Simulation summary

Q: What does LDA give for monoclinic MgGa₂GeO₆ (C2/c, #15) (remark: doubtful: it includes the strain energy of another functional's geometry)?
A: The formation energy from the elements is -2.1 eV per atom.

Q: What does vdW-DF-C09 give for monoclinic ordered Sb₂SSe₀.₅Te₁.₅ (Cm, #8) (remark: doubtful: it includes the strain energy of another functional's geometry)?
A: The formation energy from the elements is -0.2 eV per atom.

Q: What does PET-OMat-S (machine-learned potential) give for orthorhombic ordered MgHfSb₀.₇₅As₀.₂₅ (Amm2, #38)?
A: The formation energy from the elements is -0.4 eV per atom.

Q: What does GGA-PBEsol give for monoclinic Fe₃Co₃NiPt (C2/m, #12)?
A: The formation energy from the elements is 0.0 eV per atom.